[PBEsol on r2SCAN+rVV10 geometries] free-standing Hf₀.₅Zr₀.₅O₂ slab (parent phase: polar orthorhombic Pca21, orientation: (111), cation layers: 5), polar axis c, Hf and Zr in alternate planes, at +1.5% biaxial strain, with 1 × (OH⁻ added on the positive face and H⁺ added on the negative face) per 47 Å² cell (remark: not checked against measurements): γ_surf (mean of both faces, relative to the equally strained crystal and free H2O at 0 K) = 1.05 J/m2, energy relative to the bulk monoclinic (P21/c) phase without strain and free H2O at 0 K = 380.8 meV per cation, E_rel of the parent bulk at equal strain (ref. unstrained bulk m-phase, P21/c) = 73.9 meV per cation, E(products) − E(reactants) per pair of charges put on the faces when the bare slab takes up H₂O = -1.857 eV
[DFT (r2SCAN)] a-In–Ga–Zn–O with cation ratio In:Ga:Zn = 4:2:3, O atom (bonded to 2 In and 1 Zn; to 3 In and 1 Zn without the defect; 3.25 Å from the defect) at interstitial H (charge -1; as H on metal; nearest metals In at 1.8 Å, Zn at 1.8 Å, Ga at 2.8 Å, In at 2.9 Å and Zn at 3.0 Å) (remark: such values missed their lab check; a learned potential made the glass; usually not the lowest form at this charge): NQCC C_Q for ¹⁷O = 2.33 MHz, quadrupole asymmetry parameter η = 0.83
[ωB97M-V//ωB97X-D3(BJ)] gas-phase negative ion formation via e⁻ + TeO(OH)₂ → Te(OH)₂⁻ + O (remark: not checked against measurements): thermodynamic energy threshold E_thr at 0 K = 3.04 eV
[PBE0-D3(BJ)//ωB97X-D3(BJ)] gas-phase proton-transfer reaction MoOCl₄ + H₂O₂ → MoO(OOH)Cl₃ + HCl (remark: the same calculation in ωB97M-V missed its lab check on transition metals' reaction enthalpies): enthalpy change of the reaction at 298 K = -9.8 kJ mol⁻¹
[hybrid DFT (HSE06)] F_O in amorphous Ga-Zn oxide (Ga:Zn = 1:5), O site, original bond lengths 1.82 Å (Ga) and 1.94, 2.07, 2.11 Å (Zn), Fermi energy at the CBM, relative to ½F₂ and ½O₂ (remark: a learned potential made the glass; not checked against measurements; one site in one model; the ion has left its site, so it's more like an interstitial near a neutral vacancy): ΔEf (charge -1) = 0.53 eV
[r2SCAN+rVV10] 2H-WSe2 (P63/mmc), Ge on Se's site (remark: this charge state isn't settled): shortest Ge–W bond length, q = 0 = 2.46 Å, germanium displacement from the lattice site in the 0 charge state = 0.24 Å
[HSE06 ΔSCF on r2SCAN+rVV10 geometries] low-cristobalite SiO₂ (101) facet terminated by single silanols at 4.9/nm², Cl atom (in C2H6ClSi; bonded to Si; accepting 2 H bonds from O) of the adsorbed product of the step O-H* + SiMe3Cl → O-SiMe2Cl* + CH4, 0.61 nm⁻² coverage (remark: its lab check passed, but had no case like this; the product may have lower forms): Cl 2p3/2 XPS binding energy referred to the vacuum level of the surface before adsorption and calibrated to a single measured peak = 205.88 eV
[rev-vdW-DF2] RhH(CO)* → RhH* + CO* on Rh(111) (remark: this method missed its lab check): barrier height from the adsorbed reactant to the transition state = 0.27 eV
[r2SCAN+rVV10] biaxially strained (+3.0%) clean Si(001)-(2×1), reaction Ge2H6(g) → GeH3* + GeH3* (dissociative adsorption; the two halves go to facing atoms of two dimer rows) at whichever two nearby dimer atoms give the lowest path (bare Si and bare Si), 2.51 nm² supercell (remark: this method missed its lab check on barriers; the path was followed in a higher electronic state): Ea (relative to the adsorbed state) = 0.59 eV, saddle-point energy relative to the separated reactants = -0.12 eV, ΔE‡_rev = 2.41 eV, Ea,overall (largest energy increase from any state to a later one) = 0.59 eV
[r2SCAN+rVV10] initially bare ZrO₂(-111) (monoclinic phase) + 6.8 HBr/nm² adsorbed, 1.33 nm² supercell (remark: a rebuilt layer, which a real surface needn't reach): average Bader charge, before surface modification, on surface Zr atoms that receive 1 added Br = 2.65 e, mean Bader charge of surface Zr bonded to 1 added Br, after modification = 2.62 e, average backbond length to O before the modification for surface Zr bound to 1 of the added Br (intact backbonds only) = 2.183 Å, mean bond distance from surface Zr carrying 1 added Br to its back-bonded O neighbours, intact bonds, after modification = 2.145 Å
[harmonic transition-state theory on rev-vdW-DF2] reaction of adsorbed cyclo[CCH₂CH₂CH(O)CHCH₂CH₂CH] with adsorbed O to adsorbed cyclo[CCH(O)CH₂CH₂CCHCH₂CH₂] and OH on Ru(0001) (remark: this method missed its lab check on barriers): log10 k_fwd (s⁻¹ per site, unit coverages) at 200 °C = -0.2, log10 k_fwd (s⁻¹ per site, unit coverages) at 300 °C = 2.2, log10 k_fwd (s⁻¹ per site, unit coverages) at 400 °C = 3.8, log10 kb (s⁻¹ per site, unit coverages) at 300 °C = 5.9
[RPBE] Zn grown pseudomorphically on the clean TaC(100) surface (remark: the same calculation in r2SCAN+rVV10 missed its lab check on wetting): energy per atom to add ML 1, referenced to strain-free bulk metal (negative if wetting) = 0.36 eV, first-monolayer wetting energy per unit area relative to the bulk metal (negative = wetting) = 0.58 J/m2, average energy per atom to desorb the whole first monolayer as free atoms = 0.38 eV
[LAK on r2SCAN geometries] a-In–Ga–Zn–O with cation ratio In:Ga:Zn = 3:1:1, O atom (bonded to 1 In, 1 Ga and 1 Zn; 3.31 Å from the defect) at an O vacancy (charge +2; the missing O was bonded to 2 In and 2 Zn; nearest metals In at 2.2 Å, In at 2.3 Å, Zn at 2.4 Å, Zn at 2.8 Å and Zn at 3.0 Å) (remark: such values missed their lab check; a learned potential made the glass): NQCC C_Q for ¹⁷O = 3.24 MHz
[r2SCAN-D4/SMD//B3LYP-D4] wet-etch reaction in which aqueous OH⁻ breaks the Si-Si bond of silicon modeled as a Si(OH)₂F-SiH₃ cluster, 3 additional explicit H₂O, etchant at 1 mol L⁻¹, associative reaction path (remark: this method missed its lab check): Gibbs energy of activation at 25 °C taken as the largest increase from the reactants or any preceding minimum = 46.8 kJ mol⁻¹, log10(k_Eyring/s⁻¹) per bond at 25 °C with 1 mol/L etchant = 4.6
[ωB97M-V//ωB97X-D3(BJ)] gas-phase negative ion formation via e⁻ + Zr(SiH₃)Cl₃ → Zr(SiH₃)Cl₂⁻ + Cl (remark: not checked against measurements): thermodynamic energy threshold E_thr at 0 K = 3.30 eV
[RPBE on r2SCAN geometries] CuAl₂ (copper dialuminide) (I4/mcm, tetragonal), Al-site Pt, chemical potentials bounded by the elemental phases or spontaneous vacancy formation, competing compounds not considered (remark: not checked against measurements): E_sol(Pt), Cu-rich, μ_Pt = E_bulk(Pt) = -0.96 eV, E_sol(Pt), Al-rich, μ_Pt = E_bulk(Pt) = -0.73 eV
[r2SCAN + a Boltzmann size-effect model] Mo (molybdenum), (001)-oriented single crystal, current in the (001) plane at 90° to [100], completely diffuse boundary scattering at the surfaces (remark: not checked against measurements): line resistivity at 295 K (5 nm CD, aspect ratio 1) = 18.5 μΩ·cm, line resistivity at 295 K (10 nm CD, aspect ratio 1) = 12.1 μΩ·cm, line resistivity at 295 K (20 nm CD, aspect ratio 1) = 8.71 μΩ·cm
[r2SCAN+rVV10] hydroxylated α-Al2O3(0001), with 15.3 bridging OH per nm², band of the bend of OH bonded to two Al (mixed with the symmetric N-C stretch of CH3 bonded to N; rock of CH3 bonded to N; the higher in wavenumber of 2 such; 2 modes per cell) at the reacting site after the step O-H* + SiMe2(NMe2)2 → O-SiMe2(NMe2)* + HNMe2, 1.4 nm² cell (remark: the product may have lower forms): band composition (share of the assigned motion) = 49 %
[HISS] oxygen vacancy near the a-SiO₂/a-InGaZnO₄ interface (model 2), 2.1 Å into the amorphous InGaZnO4 from interface 2, total charge +1, reaction: H in the O vacancy → the vacancy + H on a nearby anion (remark: one path at one site in one model; an end point may not be fully relaxed; may include a change elsewhere in the stack; the path dips below its start; the reactants have a lower arrangement; not checked against measurements): Ea (forward) = 1.11 eV
[LAK on r2SCAN geometries] amorphous InGaZnO₄ (a-InGaZnO₄), Ga atom (bonded to 6 O; to 5 O without the defect; 2.66 Å from the defect) at interstitial H (charge -1; as a hydroxyl; nearest metals Ga at 2.2 Å, Ga at 2.5 Å, Ga at 2.7 Å, Zn at 2.8 Å and In at 3.0 Å) (remark: such values missed their lab check; a learned potential made the glass; metals trap two of the electrons, and in HSE06 such forms are almost never as stable as charge +1; includes a lasting rearrangement of the glass): C_Q (e²qQ/h) of ⁷¹Ga = -19.8 MHz
[PBE0-D3(BJ)//ωB97X-D3(BJ)] gas-phase dissociative electron attachment e⁻ + GaCl2(NMe2) → GaCl2 + NMe2⁻ (remark: not checked against measurements): thermodynamic energy threshold E_thr at 0 K = 2.60 eV
[optB88-vdW//rev-vdW-DF2] reaction 3 Al(CH3CH(CH2)CH3)3(g) + Ti(N(CH3)2)4(g) → Al3Ti(s) + 9 CH3C(CH2)CH3(g) + 4 CH3NCH2(g) + 13/2 H2(g) (remark: this method missed its lab check, putting depositions too far uphill): ΔEel for the reaction = 11.80 eV, reaction free energy ΔG(T = 200 °C, pi = 1 bar for each gas) = -0.82 eV, reaction free energy ΔG(T = 300 °C, pi = 1 bar for each gas) = -3.04 eV, reaction free energy ΔG(T = 400 °C, pi = 1 bar for each gas) = -5.27 eV
[optB88-vdW//rev-vdW-DF2] Al(N(CH₃)₂)2(Me-amd)(ad) → Al(N(CH₃)₂)(Me-amd)(ad) + N(CH₃)₂(ad) (RhAl(110) slab, Al/Rh termination), Me-amd: N,N'-dimethylacetamidinate (remark: this method puts whole depositions too far uphill): reaction energy with each species adsorbed separately = -0.17 eV
[DFT (r2SCAN)] 4H-carborundum, O interstitial adjacent to Si-site As, polytype 4H, defect charge +1, positions: Si (4-fold C coordination, 1.88-1.89 Å) and C (4-fold Si coordination, 1.88-1.90 Å): atoms-in-molecules (AIM) charge of one carbon atom 1.0 Å from the defect's center = -1.00 e, atoms-in-molecules (AIM) charge of one carbon atom 2.3 Å from the defect's center = -2.22 e, atoms-in-molecules (AIM) charge of one silicon atom 2.3 Å from the defect's center = 2.79 e, atoms-in-molecules (AIM) charge of one silicon atom 2.5 Å from the defect's center = 2.85 e, atoms-in-molecules (AIM) charge of one carbon atom 2.6 Å from the defect's center = -2.24 e, atoms-in-molecules (AIM) charge of one silicon atom 2.6 Å from the defect's center = 2.76 e